{"compound": "Ti3BN", "space_group": "Cmcm, No. 63", "method": "r²SCAN", "heat of formation [eV/atom]": -1.17}
{"compound": "Nd2BiHfO4", "space_group": "P4/mmm, No. 123", "method": "r²SCAN", "heat of formation [eV/atom]": -3.06}